hydroxylated (111)-oriented slab of bixbyite Y2O3 with 3.1 bridged OH groups per nm², O atom (in C2H3O2; bonded to C, and to Y of the surface) of reacted acetic acid (split into C2H3O2 (on Y) and H (on O)), coverage 0.52 × 10¹⁴ cm⁻² | r2SCAN ΔSCF on r2SCAN+rVV10 geometries (remark: its lab check passed, but had no case like this; other products may be lower) | O 1s core ionization energy (relative to the vacuum level of the surface with no adsorbate, calibrated using one experimental peak): 536.05 eV | ΔE_B(O 1s) relative to the substrate line: 3.16 eV | O 1s initial-state shift vs. the substrate line: 1.85 eV | O 1s final-state shift vs. the substrate line: 1.31 eV
bare RuAl(110), O atom (bonded to C, and to Ru of the surface; one of 2 alike) of intact adsorbed dicobalt hexacarbonyl tert-butylacetylene, coverage 1.00 per nm² | RPBE ΔSCF on r2SCAN+rVV10 geometries (remark: its lab check passed, but had no case like this; partly dissociated, with a bond stretched by over 18%; at best metastable, as a reacted form is lower) | O 1s binding energy (referenced to the Fermi level, calibrated to one measured line): 530.81 eV
hydroxylated α-cristobalite SiO2(101) (single silanols, 4.9 OH/nm²), O atom (in C2H6GaO3; bonded to 2 O) of the adsorbed product of the step O-GaMe2* + O3 → O-GaMe(OOOMe)* (earlier: GaMe3 binds at O-H and loses Me as CH4), coverage 0.61 × 10¹⁴ cm⁻² | HSE06 ΔSCF on r2SCAN+rVV10 geometries (remark: its lab check passed, but had no case like this; the product may have lower forms; less sure, as electrons probably drifted into a level that the hole pulls down) | O 1s core ionization energy (relative to the vacuum level of the surface with no adsorbate, calibrated using one experimental peak): 540.20 eV | ΔE_B(O 1s) relative to the substrate line: 2.25 eV
bare NiAl(110), O atom (bonded to W, and to Al of the surface) of intact adsorbed WOCl4, coverage 1.08 per nm² | r2SCAN ΔSCF on r2SCAN+rVV10 geometries (remark: its lab check passed, but had no case like this; partly dissociated, with a bond stretched by over 18%) | O 1s binding energy (referenced to the Fermi level, calibrated to one measured line): 530.49 eV
(001)-oriented monoclinic HfO2 between (001)-oriented Ti3AlC electrodes, O atom (bonded to 3 Hf at 2.01 to 2.22 Å; 2.5 Å from the defect's centre; 4.9 Å into the monoclinic HfO2(001) from the electrode's outer plane) at F on O's site (2.7 Å into the monoclinic HfO2(001) from the electrode's outer plane) in a stack | PBEsol ΔSCF on r2SCAN geometries (remark: atoms' shifts narrowly missed their lab check; one small model of the interface; atoms move off their sites; the stack's own moments are left out; the oxide's binding energies are probably too high) | O 1s BE (vs. E_F, calibrated to one measured line): 531.38 eV
monoclinic HfO2(-111) hydroxylated to 2.3 bridged and 2.3 terminal OH groups/nm², surface O atom (bonded to H and Hf, and to Si of the adsorbate; donating an H bond to O; 0.1 Å below the adsorbate-free surface's top heavy atom) beside intact adsorbed SiBr4, coverage 0.76 × 10¹⁴ cm⁻² | r2SCAN ΔSCF on r2SCAN+rVV10 geometries (remark: its lab check passed, but had no case like this; partly dissociated, with a bond stretched by over 18%; at best metastable, as a reacted form is lower) | O 1s core ionization energy (relative to the vacuum level of the surface with no adsorbate, calibrated using one experimental peak): 537.10 eV | ΔE_B(O 1s) relative to the substrate line: 1.90 eV | O 1s initial-state shift vs. the substrate line: 0.81 eV | O 1s final-state shift vs. the substrate line: 1.09 eV
hexagonal La2O3(0001) hydroxylated to 10.0 OH groups/nm², surface O atom (bonded to H and 2 La, and to Ta of the adsorbate; 0.1 Å above the adsorbate-free surface's top heavy atom) beside the adsorbed product of the step O-Ta(NtBu)(NEt2)2* + H2O → O-Ta(NtBu)(NEt2)(OH)* + HNEt2 (earlier: Ta(NtBu)(NEt2)3 binds at O-H and loses NEt2 as HNEt2), coverage 0.83 × 10¹⁴ cm⁻² | HSE06 ΔSCF on r2SCAN+rVV10 geometries (remark: its lab check passed, but had no case like this; one of several forms of this termination; the surface is metastable, as it has a lower form; the product may have lower forms; a little less sure, as it converged slowly) | O 1s core ionization energy (relative to the vacuum level of the surface with no adsorbate, calibrated using one experimental peak): 534.74 eV
bare Co(0001), O atom (bonded to C, and to Co of the surface; one of 2 alike) of intact adsorbed CoCp(CO)2, coverage 1.19 per nm² | r2SCAN ΔSCF on r2SCAN+rVV10 geometries (remark: its lab check passed, but had no case like this) | O 1s binding energy (referenced to the Fermi level, calibrated to one measured line): 530.77 eV
OH-terminated amorphous Al2O3 (7.2 OH nm⁻²), surface O atom (bonded to Al, and to Ti of the adsorbate; 0.1 Å below the adsorbate-free surface's top heavy atom) beside the adsorbed product of the step O-H* + TiCl4 → O-TiCl3* + HCl, coverage 0.90 × 10¹⁴ cm⁻² | HSE06 ΔSCF on r2SCAN+rVV10 geometries (remark: its lab check passed, but had no case like this; one small patch, and a learned potential made the glass; the surface is metastable, as it has a lower form; the product may have lower forms) | O 1s core ionization energy (relative to the vacuum level of the surface with no adsorbate, calibrated using one experimental peak): 536.00 eV | ΔE_B(O 1s) relative to the substrate line: 0.01 eV
GaN(10-10) fully covered with Ga-OH and N-H groups (one OH per top Ga, one H per top N), surface O atom (bonded to Ga, and to Hf of the adsorbate; accepting an H bond from N; 0.1 Å below the adsorbate-free surface's top heavy atom) beside reacted Hf(NMe2)4 (split into C6H18HfN3 (on O) and C2H7N (with H from the slab, with no bond to the surface)), coverage 1.01 × 10¹⁴ cm⁻² | r2SCAN ΔSCF on r2SCAN+rVV10 geometries (remark: its lab check passed, but had no case like this; other products may be lower) | O 1s core ionization energy (relative to the vacuum level of the surface with no adsorbate, calibrated using one experimental peak): 534.14 eV
clean anatase TiO2(101), surface O atom (bonded to 2 Ti, and to Si of the adsorbate; 0.2 Å above the adsorbate-free surface's top heavy atom) beside reacted SiHCl3 (split into Cl2HSi (on O and Ti) and Cl (on Ti)), coverage 0.86 × 10¹⁴ cm⁻² | HSE06 ΔSCF on r2SCAN+rVV10 geometries (remark: its lab check passed, but had no case like this; other products may be lower) | O 1s core ionization energy (relative to the vacuum level of the surface with no adsorbate, calibrated using one experimental peak): 536.91 eV | ΔE_B(O 1s) relative to the substrate line: 1.27 eV
hydroxylated monoclinic ZrO2 (001) facet with 7.5 μ-OH groups per nm², surface O atom (bonded to H and 2 Zr, and to Hf of the adsorbate; level with the adsorbate-free surface's top heavy atom) beside the adsorbed product of the step O-H* + Hf(NMe2)4 → O-Hf(NMe2)3* + HNMe2, coverage 0.93 × 10¹⁴ cm⁻² | PBEsol ΔSCF on r2SCAN+rVV10 geometries (remark: its lab check passed, but had no case like this; the product may have lower forms) | O 1s core ionization energy (relative to the vacuum level of the surface with no adsorbate, calibrated using one experimental peak): 536.90 eV | ΔE_B(O 1s) relative to the substrate line: 1.77 eV
hydroxylated wurtzite ZnO(0001) with a bridging OH density of 5.6 × 10¹⁴ cm⁻², surface O atom (bonded to H and 2 Zn; accepting an H bond from O; 0.2 Å above the adsorbate-free surface's top heavy atom; one of 2 alike) beside reacted GaEt3 (split into C4H10Ga (on O) and C2H5 (on Zn)), coverage 0.92 × 10¹⁴ cm⁻² | PBEsol ΔSCF on r2SCAN+rVV10 geometries (remark: its lab check passed, but had no case like this; the slab has an unscreened polarization field; the slab's own field lowers the top's lines by roughly 0.2 eV against the substrate's; other products may be lower) | O 1s core ionization energy (relative to the vacuum level of the surface with no adsorbate, calibrated using one experimental peak): 534.60 eV | ΔE_B(O 1s) relative to the substrate line: 1.07 eV
a-Si2N2O terminated by NH2 (1.7 nm⁻²), OH (3.4 nm⁻²) and NH (3.4 nm⁻²), surface O atom (bonded to H and Si, and to Al of the adsorbate; donating an H bond to O; 1.3 Å below the adsorbate-free surface's top heavy atom) beside intact adsorbed AlMe2Cl, coverage 0.85 × 10¹⁴ cm⁻² | PBEsol ΔSCF on r2SCAN+rVV10 geometries (remark: its lab check passed, but had no case like this; one small patch, and a learned potential made the glass; the surface is metastable, as it has a lower form) | O 1s core ionization energy (relative to the vacuum level of the surface with no adsorbate, calibrated using one experimental peak): 537.72 eV | ΔE_B(O 1s) relative to the substrate line: 1.37 eV
amorphous SiO2 sandwiched between Mo(110) electrodes with 1.8 additional O atoms/nm², O atom (bonded to 1 Si at 1.61 Å and 1 Ti at 1.89 Å with an angle of 99°; bonded to the added Ti; 3.3 Å into the amorphous SiO2 from the electrode's outer plane) at Ti on Si's site (2.5 Å into the amorphous SiO2 from the electrode's outer plane) in a stack | PBEsol ΔSCF on r2SCAN geometries (remark: atoms' shifts narrowly missed their lab check; one small model of the interface; the stack has a lower, rebuilt form; includes a wider rearrangement of the stack; a final state screened by an electron from the metal, up to 1 eV under the poorly screened one; the oxide's binding energies are probably too high) | O 1s BE (vs. E_F, calibrated to one measured line): 530.59 eV
hydroxylated (111)-oriented slab of bixbyite In2O3 with 3.4 bridged OH groups per nm², surface O atom (bonded to 3 In, and to Si of the adsorbate; 0.3 Å below the adsorbate-free surface's top heavy atom) beside the adsorbed product of the step O-H* + Si2Cl6 → O-Si(SiCl3)Cl2* + HCl (SiCl3 = trichlorosilyl), coverage 0.56 × 10¹⁴ cm⁻² | r2SCAN ΔSCF on r2SCAN+rVV10 geometries (remark: its lab check passed, but had no case like this; the product may have lower forms) | O 1s core ionization energy (relative to the vacuum level of the surface with no adsorbate, calibrated using one experimental peak): 535.20 eV | ΔE_B(O 1s) relative to the substrate line: 1.33 eV | O 1s initial-state shift vs. the substrate line: 0.74 eV | O 1s final-state shift vs. the substrate line: 0.59 eV
bare θ-TaN(0001), ending in Ta, O atom (in CH2O; bonded to H and C, and to Ta of the surface) of reacted HCOOH (split into CH2O (on Ta) and O (on Ta)), coverage 1.12 × 10¹⁴ cm⁻² | r2SCAN ΔSCF on r2SCAN+rVV10 geometries (remark: its lab check passed, but had no case like this; the surface is metastable, as it has a lower form; other products may be lower) | O 1s binding energy (referenced to the Fermi level, calibrated to one measured line): 532.66 eV
bare β-Ga2O3(010), surface O atom (bonded to 2 Ga, and to Al of the adsorbate; level with the adsorbate-free surface's top heavy atom) beside reacted AlMe3 (split into C2H6Al (on Ga and O) and CH3 (on Ga)), coverage 0.73 per nm² | r2SCAN ΔSCF on r2SCAN+rVV10 geometries (remark: its lab check passed, but had no case like this; the surface is metastable, as it has a lower form; other products may be lower) | O 1s core ionization energy (relative to the vacuum level of the surface with no adsorbate, calibrated using one experimental peak): 536.83 eV | ΔE_B(O 1s) relative to the substrate line: 0.49 eV | O 1s initial-state shift vs. the substrate line: 0.30 eV | O 1s final-state shift vs. the substrate line: 0.19 eV
bare (100)-oriented copper surface, O atom (bonded to O, and to 2 Cu of the surface; one of 2 alike) of intact adsorbed O2, coverage 0.99 × 10¹⁴ cm⁻² | PBEsol ΔSCF on r2SCAN+rVV10 geometries | O 1s binding energy (referenced to the Fermi level, calibrated to one measured line): 530.68 eV
Mo(110)-(2×1) with 0.5 ML of O in threefold hollow sites, surface O atom (bonded to 3 Mo, and to W of the adsorbate; level with the adsorbate-free surface's top heavy atom; one of 2 alike) beside reacted WCl5 (split into Cl4W (on Mo and O) and Cl (on Mo)), coverage 0.89 × 10¹⁴ cm⁻² | r2SCAN ΔSCF on r2SCAN+rVV10 geometries (remark: its lab check passed, but had no case like this; other products may be lower) | O 1s binding energy (referenced to the Fermi level, calibrated to one measured line): 530.83 eV
amorphous HfO2 between TaN(001) electrodes with 4.8 more O per nm², O atom (bonded to 1 Ta at 1.99 Å and 2 Hf at 2.11 to 2.34 Å; 2.6 Å from the defect's centre; 1.9 Å into the amorphous HfO2 from the electrode's outer plane) at O on N's site (0.9 Å outside the electrode's outer plane) in a stack | LAK ΔSCF on r2SCAN geometries (remark: atoms' shifts narrowly missed their lab check; one small model of the interface; the stack has a lower, rebuilt form; the oxide's binding energies are probably too high) | O 1s BE (vs. E_F, calibrated to one measured line): 530.15 eV
InP(110) (clean surface), O atom (bonded to C, and to In of the surface) of intact adsorbed HCOOH, coverage 0.68 × 10¹⁴ cm⁻² | HSE06 ΔSCF on r2SCAN+rVV10 geometries (remark: its lab check passed, but had no case like this; less sure, as electrons probably drifted into a level that the hole pulls down) | O 1s core ionization energy (relative to the vacuum level of the surface with no adsorbate, calibrated using one experimental peak): 537.67 eV
Ge(100)-(2×1) slab with one OH at the same end of every dimer in a row and one H at the opposite end, surface O atom (bonded to 2 H; donating an H bond to Cl, donating an H bond to O; 0.4 Å below the adsorbate-free surface's top heavy atom) beside reacted HCl (split into Cl (on Ge) and H2O (with OH from the slab, with no bond to the surface)), coverage 0.78 × 10¹⁴ cm⁻² | r2SCAN ΔSCF on r2SCAN+rVV10 geometries (remark: other products may be lower) | O 1s core ionization energy (relative to the vacuum level of the surface with no adsorbate, calibrated using one experimental peak): 536.81 eV
0.25 ML O(hcp)/Ru(0001)-(2×2), O atom (bonded to S) of intact adsorbed SO2, coverage 0.99 × 10¹⁴ cm⁻² | RPBE ΔSCF on r2SCAN+rVV10 geometries | O 1s binding energy (referenced to the Fermi level, calibrated to one measured line): 530.11 eV
hydroxylated MgO(111), with 13.1 bridging OH per nm², surface O atom (bonded to H and 2 Mg, and to Si of the adsorbate; donating an H bond to Cl; 0.3 Å above the adsorbate-free surface's top heavy atom; one of 2 alike) beside reacted SiH2Cl2 (split into SiH2 (on O) and 2 × Cl (with no bond to the surface)), coverage 1.09 per nm² | HSE06 ΔSCF on r2SCAN+rVV10 geometries (remark: its lab check passed, but had no case like this; other products may be lower) | O 1s core ionization energy (relative to the vacuum level of the surface with no adsorbate, calibrated using one experimental peak): 534.87 eV | ΔE_B(O 1s) relative to the substrate line: 2.79 eV
bare (110)-oriented tantalum surface, O atom (bonded to H and C, and to 2 Ta of the surface) of intact adsorbed iPrOH, coverage 0.81 × 10¹⁴ cm⁻² | PBEsol ΔSCF on r2SCAN+rVV10 geometries (remark: at best metastable, as a reacted form is lower) | O 1s binding energy (referenced to the Fermi level, calibrated to one measured line): 533.71 eV
Si(100)-(2×1) slab with one OH at the same end of every dimer in a row and one H at the opposite end, O atom (in a molecule with no bond to the surface; bonded to H and O; accepting an H bond from O, donating an H bond to O; one of 2 alike) of intact adsorbed H2O2, coverage 0.85 × 10¹⁴ cm⁻² | PBEsol ΔSCF on r2SCAN+rVV10 geometries (remark: the surface is metastable, as it has a lower form; at best metastable, as a reacted form is lower; less sure, as electrons probably drifted into a level that the hole pulls down; a charge-transfer final state, so the main line may lie higher) | O 1s core ionization energy (relative to the vacuum level of the surface with no adsorbate, calibrated using one experimental peak): 537.48 eV
bare (111)-oriented rhodium surface, O atom (in C5H7O2; bonded to C, and to 2 Rh of the surface) of the adsorbed product of the step Cu(acac)2 → Cu(acac)* + acac*, coverage 1.01 × 10¹⁴ cm⁻² | r2SCAN ΔSCF on r2SCAN+rVV10 geometries (remark: its lab check passed, but had no case like this; the product may have lower forms) | O 1s binding energy (referenced to the Fermi level, calibrated to one measured line): 530.42 eV
β-Si3N4(0001) slab terminated by 6.0 NH2 and 6.0 NH per square nanometer of surface, O atom (in a molecule with no bond to the surface; bonded to H and O; donating an H bond to N; one of 2 alike) of intact adsorbed H2O2, coverage 0.67 × 10¹⁴ cm⁻² | HSE06 ΔSCF on r2SCAN+rVV10 geometries (remark: its lab check passed, but had no case like this; less sure, as electrons probably drifted into a level that the hole pulls down) | O 1s core ionization energy (relative to the vacuum level of the surface with no adsorbate, calibrated using one experimental peak): 536.82 eV
monoclinic HfO2(010) film with Mo(110) top and bottom electrodes and 5.6 × 10¹⁴ cm⁻² of extra oxygen, O atom (bonded to 2 Hf at 2.08 Å and 2 Mo at 2.27 to 2.41 Å; 2.4 Å from the defect's centre; 1.9 Å into the monoclinic HfO2(010) from the electrode's outer plane) at an O vacancy (4.3 Å into the monoclinic HfO2(010) from the electrode's outer plane) in a stack | r2SCAN ΔSCF (remark: atoms' shifts narrowly missed their lab check; one small model of the interface; a lower structure may be missing; the oxide's binding energies are probably too high) | O 1s BE (vs. E_F, calibrated to one measured line): 530.82 eV
a-HfO2/a-SiO2 MIM structure (TiN(001) electrodes, added O dose of 1.7 × 10¹⁴ atoms/cm²), O atom (bonded to 3 Hf at 1.98 to 2.45 Å; 2.7 Å from the defect's centre; 2.6 Å into the amorphous HfO2 from the electrode's outer plane) at a Ti vacancy (in the electrode's outer plane against the amorphous HfO2) in a stack | LAK ΔSCF on r2SCAN geometries (remark: atoms' shifts narrowly missed their lab check; one small model of the interface; the stack has a lower, rebuilt form; the oxide's binding energies are probably too high) | O 1s BE (vs. E_F, calibrated to one measured line): 530.47 eV
p(2×2)-O/Ir(111) (0.25 ML, fcc hollow), surface O atom (bonded to H, and to Si of the adsorbate; 1.9 Å above the adsorbate-free surface's top heavy atom) beside reacted SiH3(NMe2) (split into C2H7NSi (on Ir and O), H (on Ir) and OH (with O from the slab, with no bond to the surface)), coverage 0.98 × 10¹⁴ cm⁻² | r2SCAN ΔSCF on r2SCAN+rVV10 geometries (remark: its lab check passed, but had no case like this; other products may be lower) | O 1s binding energy (referenced to the Fermi level, calibrated to one measured line): 531.29 eV